According to PBEsol on HSE06 geometries, a Si dangling bond (backed by three O) (charge 0; spin moment 1 μB; 3.6 Å into the amorphous SiO2 from the interface; nearest its centre are Si at 0.0 Å, O at 1.6 Å and O at 1.6 Å) in a stack of SiO2 on Si(001) under 1.5% biaxial tension (remark: atoms' shifts narrowly missed their lab check; one small model of the interface) has an initial-state Si 2p binding-energy shift caused by the defect (one atom 0.0 Å from the defect's centre) of 0.27 eV, an initial-state O 1s binding-energy shift caused by the defect (mean over 2 atoms 1.6 Å from the defect's centre) of 0.11 eV, an initial-state O 1s binding-energy shift caused by the defect (one atom 1.7 Å from the defect's centre) of 0.12 eV, an initial-state Si 2p binding-energy shift caused by the defect (one atom 3.0 Å from the defect's centre) of 0.02 eV, an initial-state Si 2p binding-energy shift caused by the defect (mean over 2 atoms 3.2 Å from the defect's centre) of 0.02 eV and an initial-state O 1s binding-energy shift caused by the defect (one atom 3.5 Å from the defect's centre) of 0.00 eV.